Li$_{2}$C$_{2}$N$_{2}$TeSe (No. 156)
functional: MACE-MPA-0 (machine-learned potential)
lowest optical phonon at the zone centre (negative if imaginary): 15.11 cm⁻¹

Pt$_{6}$TaGe (No. 123)
functional: PET-MAD-S 1.6 (machine-learned potential)
lowest optical phonon at the zone centre (negative if imaginary): 20.72 cm⁻¹

ZnNiSi$_{6}$N$_{6}$ (No. 225)
functional: B3PW91
calculated smallest direct gap: 1.831 eV

Ga2Se3 (P61), on the lattice of Ga2S3
functional: DFT (PBEsol)
mean electron effective mass: 0.20 m_e

Pb$_{2}$Ba (No. 164)
functional: PET-OMAD-S (machine-learned potential)
formation energy: -0.47 eV/atom

Ag1 Al5 Mo1 Nb1 (Pmm2)
functional: HSE06 hybrid DFT
formation energy: -0.31 eV/atom

Ti$_{2}$HfN$_{3}$ (No. 11)
functional: DFT (PBEsol)
volume: 10.1 Å³/atom

Ac$_{2}$MgO$_{4}$ (No. 139)
functional: DFT (PBEsol)
lattice constant a: 3.933 Å
lattice constant c: 13.02 Å
density: 8.944 g/cm³
mean distance to the nearest neighbour: 2.195 Å

Tl2RhF6 (Fm-3m), -3% uniaxial strain along [110]
functional: DFT (PBEsol)
net magnetic moment: 0.11 μB/atom

Pu2O3 (P-3m1), +3.6% uniaxial strain along [11-20]
functional: HSE06 hybrid DFT
remark: doubtful
calculated band gap: 1.67 eV

CuFeSr$_{2}$O$_{4}$ (No. 12)
functional: r2SCAN meta-GGA
net magnetic moment: 0.00 μB/atom

COSe (R3m), on the lattice of COS
functional: vdW-DF2
elastic constant C33: 73.66 GPa
elastic constant C44: 3.79 GPa
Poisson's ratio (Hill average): 0.310

Ru$_{2}$MoTi$_{3}$ (No. 164)
functional: DFT (PBEsol)
density of states within about 0.4 eV of the Fermi level: 0.788 states/eV per atom

MnNi3 (P63/mmc)
functional: PET-OMat-S (machine-learned potential)
bulk modulus: 167 GPa

SnGe$_{2}$C$_{4}$Si (No. 82)
functional: GFN1-xTB (tight binding)
volume: 12.2 Å³/atom

Al$_{5}$N$_{3}$PAs (No. 160)
functional: DFT (PBEsol)
volume: 14.0 Å³/atom

InGa3P2Sb2 (Cmm2), P1 order
functional: SCAN0
calculated band gap: 1.29 eV

IrSb (P63mc)
functional: PET-MAD-S 1.6 (machine-learned potential)
formation energy: 0.22 eV/atom

Mo$_{3}$WSe$_{8}$ (No. 187), (0001)-plane biaxial strain: -3%
functional: r2SCAN meta-GGA
hole mass (harmonic mean over directions): 0.720 m_e

B6As5Sb (Pm)
functional: HSE06 hybrid DFT
calculated smallest direct gap: 1.720 eV
median energy of the optical transitions: 6.258 eV

Rb$_{3}$K$_{3}$H$_{4}$Cl$_{2}$ (No. 5)
functional: HISS
elastic Debye temperature: 221.4 K

In3GaTe2S2 (F222), at 1.5 GPa
functional: WC
remark: doubtful: the k-mesh, or the interpolation on it, may be too coarse
volume: 25.9 Å³/atom

SnHf$_{2}$O (No. 9)
functional: DFT (PBEsol)
remark: doubtful: it relaxed to a cell whose proportions differ from the given one's by over 8%
lowest optical phonon at the zone centre (negative if imaginary): 64.62 cm⁻¹

AlMn$_{2}$V$_{3}$ (No. 123)
functional: DFT (PBEsol)
lowest optical phonon at the zone centre (negative if imaginary): 126.1 cm⁻¹

HgPb$_{5}$Se$_{6}$ (No. 12)
functional: SCAN
remark: doubtful: it includes the strain energy of another functional's geometry
formation energy: -0.49 eV/atom

VCuCs$_{2}$O$_{4}$ (No. 36)
functional: r2SCAN meta-GGA
net magnetic moment: 0.00 μB/atom

Cd6Cu (R-3)
functional: HSE06 hybrid DFT
formation energy: 0.04 eV/atom

SrNb2O6 (P-31m)
functional: DFT (PBEsol)
formation energy: -2.96 eV/atom

Al4As3Sb (R3m), -2% uniaxial strain along [0001]
functional: LAK
remark: doubtful
mean electron effective mass: 0.35 m_e

Ga$_{4}$AgCuNi$_{6}$ (No. 139)
functional: DFT (PBEsol)
calculated band gap: 0.00 eV

Fe5Pt4Ni (Pmmm)
functional: EAM (force field)
bulk modulus: 189 GPa

Mg$_{3}$Zr$_{2}$Hf (No. 139), (110)-plane biaxial strain: -3%
functional: PET-OMAD-S (machine-learned potential)
volume: 20.9 Å³/atom